Crystal  System  Theory  Result
adsorbed cyclo[C(CH(CH3)2)CHCH2C(CH3)CHCH] on the Ru(0001) surface  -  rev-vdW-DF2  shortest C–Ru bond length between adsorbate and surface 2.16 Å; shortest H–Ru bond length between adsorbate and surface 1.84 Å; longest C–C bond in the adsorbed species 1.53 Å; C-H bond length of the adsorbed species 1.17 Å
HCHO/RuAl(110), clean surface  non-dissociative adsorption, θ = 1.00 nm⁻²  RPBE  shortest bond from adsorbate C to surface Ru 2.17 Å